* RbKSe3 in No. 36: DFT (r2SCAN) computed Eg (direct) 1.131 eV
* TiS in F-43m: DFT (PBEsol) DOS near EF (about ±0.2 eV) 1.384 states/eV per atom, average Fermi velocity 2.528 10⁵ m/s, spin polarisation in the vicinity of the Fermi level 38.14 %, largest on-site spin moment 0.483 Bohr magnetons
* rock-salt VC in Fm-3m, -1% biaxial strain in the (001) plane: rev-vdW-DF2 computed Eg 0.0 eV [observed: unstrained VC (NaCl type, Fm-3m): band gap 0 eV (a metal, no gap)]
* Sn2BiSb3Te8 in Cm, +1.5% biaxial strain in the (100) plane: HSE06@PBE (remark: doubtful: the step to a band edge, which was taken from another method's bands, may not hold here) computed Eg (direct) 0.229 eV
* HfP in No. 194: PET-MAD-S 1.6 (machine-learned potential) atomic volume 18 A^3/atom
* ZrPdSi2 in No. 123: DFT (LDA) DOS near EF (about ±0.2 eV) 0.469 states/eV per atom, average Fermi velocity 5.323 10⁵ m/s
* Pt4Co2Ge3 in No. 38: DFT (PBE) DOS near EF (about ±0.2 eV) 0.656 states/eV per atom, spin polarisation in the vicinity of the Fermi level -42.47 %, largest on-site spin moment 0.794 Bohr magnetons
* RuAl in No. 187, at the lattice parameters of RuIr: SevenNet-l3i5 (machine-learned potential) (remark: without LO-TO splitting) highest Γ-point phonon frequency 383 cm⁻¹
* Co3Pd2Ge2Si3 in Cmmm, at 8 GPa: DFT (PBE) computed Eg 0.0 eV
* NiCdSb3 in I4mm: rVV10 volumetric mass density 6.971 g/cm³, avg. NN distance rNN 2.734 Å, a 3.905 Å, unit-cell parameter c 16.76 Å, average of the 10 shortest interatomic distances from the Ni site 3.018 Å
* TiVO4 in No. 26, (001) in-plane biaxial strain of +2%: HSE03 magnetization M 0.2 μ_B/atom
* Ga6SbBi5 in No. 8, -3% uniaxial strain parallel to [010]: DFT (PBEsol) (remark: doubtful) DOS near EF (about ±0.4 eV) 0.096 states/eV per atom, E_strained − E_unstrained 5.647 meV/atom
* LaFePtSi2 in No. 119: DFT (PBE) DOS near EF (about ±0.2 eV) 0.558 states/eV per atom
* KCu3MnS4 in P-43m, +1.5% biaxial strain in the (001) plane, other dimensions held: DFT (PBEsol) avg. NN distance rNN 2.315 Å, shortest Mn–neighbor distance in the first coordination shell 2.166 Å, longest Mn–neighbour distance in the first coordination sphere 2.166 Å
* WVSe4 in No. 14, moments aligned ferromagnetically: DFT (PBEsol) ΔHf -0.4 eV/atom
* Mg2Hg3S4Se in R3m: SevenNet-0 (machine-learned potential) single-crystal elastic constant C44 11.87 GPa
* Na4Mn5O12 in No. 147: DFT (r2SCAN) largest on-site spin moment 3.000 Bohr magnetons
* Li2PbTa2O7 in No. 139: DFT (PBE) direction-averaged hole mass mh (harmonic mean) 1.116 mₑ
* AlB7Sb8 in No. 25: r2SCAN+D3(BJ) ΔHf 0.9 eV/atom
* Pt10Tl2AsP in Pmmm: PET-OMAD-S (machine-learned potential) atomic volume 16 A^3/atom
* Cu2Ag5In3 in No. 6: DFT (PBE) atomic volume 19 A^3/atom
* BaSrTi2O6 in No. 38: DFT (r2SCAN) atomic volume 13 A^3/atom
* BaZnF4 in No. 36, -0.5% uniaxial strain parallel to [100]: DFT (r2SCAN) εs 12
* WGeSi2O8 in No. 12, +0.5% uniaxial strain parallel to [010]: DFT (PBE) E_strained − E_unstrained 0.267 meV/atom, longitudinal stress in uniaxial tension (+) or compression (−) 1.874 GPa